Calculated properties

Mn2AlB2 MAB phase (Cmmm) by PBE → d_max from B to its first coordination shell 1.744 Å
MoW2N3 (Immm), keeping the Hf2MoN3 lattice by PBE → average distance from each atom to its closest neighbor 2.167 Å, avg. NN distance at the W site (6 neighbors) 2.210 Å